First-principles data

Formula & System & Functional & Effective coordination number of aluminum & Average bond length lav of Al [Å] & Effective coordination number of hafnium & Average bond length lav of Hf [Å] & Effective coordination number of zirconium & Average bond length lav of Zr [Å] \\
\hline
m-phase Hf0.5Zr0.5O2 (P21/c), Al dopant at 6.25% of cation sites, O vacancies at 1.56% (charge-compensating) and 1.56% (uncompensated) of O sites & stress-free, one quasi-random Hf15Zr15Al2O62 cell & r2SCAN+rVV10 & 5.2 & 1.923 & 6.6 & 2.122 & 6.4 & 2.130 \\